Simulation summary

HISS predicts that F-decorated O vacancy near the interface of amorphous HfO2 on amorphous Al2O3 (distance from interface 1 into the amorphous Al2O3: 1.9 Å) (remark: one site in one model; a lower structure may be missing; not checked against measurements) has an energy change on passivation, atoms exchanged with F2 molecules, Fermi level at midgap of amorphous HfO2 (negative if exothermic) of -4.98 eV and an energy change on passivation from HF, evolving 1/2 H2, with the Fermi level at midgap of amorphous HfO2 (exothermic < 0) of -1.94 eV.
HSE predicts that an F-containing O vacancy near the interface of Al2O3 on an As-terminated In0.5Ga0.5As(001) surface (depth 2.8 Å into a-Al2O3 above interface 1, the upper In0.5Ga0.5As(001) face with As termination) (remark: one site in one model; not checked against measurements) has a passivation energy referenced to molecular F2 (negative = exothermic, EF at mid-gap of In0.5Ga0.5As) of -5.11 eV and a ΔE_pass for HF → 1/2 H2 passivation (exothermic < 0), EF at midgap of In0.5Ga0.5As of -2.20 eV.